First-principles data

TiGe2O6 (No. 21) / DFT (LDA) / theoretical density 3.075 g cm⁻³ / ⟨dNN⟩ 1.736 Å / unit-cell parameter a 5.371 Å / b-axis lattice constant 9.662 Å / c-axis length 6.018 Å / ⟨d⟩ from the Ti site to its 4 NNs 1.787 Å
TlCl (thallous chloride) (No. 63) / DFT-PBEsol / theoretical density 6.859 g cm⁻³ / ⟨dNN⟩ 2.945 Å / unit-cell parameter a 4.192 Å / b-axis lattice constant 11.88 Å / c-axis length 4.663 Å / minimum distance from Tl to any other atom 2.945 Å; vs expt.: TlCl (Pm-3m): density 7.02 g/cm³